DFT results

Crystal	System	Functional	Remark	Mean anion displacement relative to the cations [Å]	Effective charge of an anion over its travel [e]
Lu-doped wurtzite Al0.83Sc0.17N with Lu on 2.08% of cation sites	no applied stress, one quasirandom Al39Sc8LuN48 supercell, single-domain homogeneous reversal by way of the h-BN-type structure	r2SCAN+rVV10	-	1.136	-2.98
Be-doped polar orthorhombic HfO2 (Pca2₁) with Be on 9.38% of cation sites and charge-compensating vacancies on 4.69% of O sites	zero stress, single Hf29Be3O61 SQS, homogeneous polarization switching via Pbcm, O ions crossing the cation planes	r2SCAN+rVV10	the polar phase is strongly distorted; a more distorted form of the stress-free polar phase is lower; includes an atom's hop to another site	0.797	-2.01